Computed values

With PW91, we obtain for ordered CdSe0.1S0.1Te0.8 (space group Pm) (remark: doubtful: it includes the strain energy of another functional's geometry) an energy of mixing from Cd5STe4 and Cd5SeTe4 in the R3m structure of -0.401 meV/atom.